orthorhombic Ti₄NbCo₃ intermetallic (Pmmm) was studied in r2SCAN meta-GGA, where its states at the Fermi level per eV per atom of its element (Ti 3d) equals 0.77, its states at the Fermi level per eV per atom of its element (Nb 4d) equals 1.02 and its states at the Fermi level per eV per atom of its element (Co 3d) equals 0.29.